First-principles data

We ran revTPSS on Cd2SiO4 (I-42d) (on the lattice of Zn2SiO4) and found that its theoretical Eg (direct) is 1.750 eV.